Simulation summary

Within r²SCAN, LaRuCuSn2 in P4/nmm is found to have a net magnetization of 0.00 μ_B/atom.
rhombohedral ZnTl2SiO4 in R3 was studied in r²SCAN, where its net magnetization equals 0.00 μ_B/atom.
NiRuP in P-62m was studied in r²SCAN, where its net magnetization equals 0.27 μ_B/atom.
tetragonal ZrRb4O4 in P-42_1c was studied in r²SCAN, where its net magnetization equals 0.00 μ_B/atom.
orthorhombic PdAg2O2 in Immm was studied in r2SCAN+rVV10, where its net magnetization equals 0.00 μ_B/atom.
monoclinic AlPbF5 in P2/c was studied in r²SCAN, where its net magnetization equals 0.00 μ_B/atom.
orthorhombic ScLaSe3 in Pnma was studied in r²SCAN, where its net magnetization equals 0.00 μ_B/atom.
BaMgZnCl6 in Pc was studied in r2SCAN+rVV10, where its net magnetization equals 0.00 μ_B/atom.
Within r²SCAN, cubic SnCa2Se4 in Fd-3m is found to have a net magnetization of 0.00 μ_B/atom.
Within r2SCAN+rVV10, monoclinic WOSe3 in C2/c is found to have a net magnetization of 0.00 μ_B/atom.
hexagonal Ga4Nb5 in P6_3/mcm was studied in r²SCAN, where its net magnetization equals 0.00 μ_B/atom.
Within r²SCAN, orthorhombic Ga4Ir2ScEr in Amm2 (remark: 4f moments left out) is found to have a net magnetization of 0.00 μ_B/atom.
tetragonal ordered Rb0.5Na0.5MgH3 in P4/mmm was studied in r²SCAN, where its net magnetization equals 0.00 μ_B/atom.
Within optB86b-vdW, monoclinic LiSbO2 in C2/c is found to have a net magnetization of 0.00 μ_B/atom.
Within r²SCAN, RaAcGaO4 in I4mm is found to have a net magnetization of 0.00 μ_B/atom.
cubic K8OBr6 in Fm-3m was studied in r²SCAN, where its net magnetization equals 0.00 μ_B/atom.
Within r2SCAN+rVV10, NaScTe2 in R-3m is found to have a net magnetization of 0.00 μ_B/atom.
Within r2SCAN+rVV10, tetragonal MgNa3SbS in P4/nmm is found to have a net magnetization of 0.00 μ_B/atom.
orthorhombic Y2O2S in Immm was studied in r²SCAN, where its net magnetization equals 0.00 μ_B/atom.
Within r²SCAN, tetragonal GaAsO4 in P-42_1m is found to have a net magnetization of 0.00 μ_B/atom.
Within r²SCAN, tetragonal Pd8Zr4Lu3 in I4/mmm is found to have a net magnetization of 0.00 μ_B/atom.
Pt23Ag8Ge5 in C2 was studied in r2SCAN+rVV10, where its net magnetization equals 0.00 μ_B/atom.
Pm2SnI2 in R-3m was studied in vdW-DF3-opt2 (remark: 4f moments left out), where its net magnetization equals 0.00 μ_B/atom.
Within GGA-PBE, delta′-NbN in P63/mmc is found to have a net magnetization of 0.00 μ_B/atom.
Within r²SCAN, cubic IrCa3O in Pm-3m is found to have a net magnetization of 0.00 μ_B/atom.
orthorhombic Cu3ErCa2 in Amm2 was studied in r²SCAN (remark: 4f moments left out), where its net magnetization equals 0.00 μ_B/atom.
macedonite (TiPbO3) was studied in r²SCAN, where its net magnetization equals 0.00 μ_B/atom.
Within r²SCAN, cubic ZnNi4Tb in F-43m (remark: 4f moments left out) is found to have a net magnetization of 0.11 μ_B/atom.
Within r²SCAN, orthorhombic LiCsSO4 in Pnma is found to have a net magnetization of 0.00 μ_B/atom.
Within r²SCAN, orthorhombic Ru4CaLiP4 in Cmmm is found to have a net magnetization of 0.00 μ_B/atom.
Within r2SCAN+rVV10, tetragonal AgLaOS in P4/nmm is found to have a net magnetization of 0.00 μ_B/atom.
Within r²SCAN, elpasolite Cs2NaYF6 in Fm-3m is found to have a net magnetization of 0.00 μ_B/atom.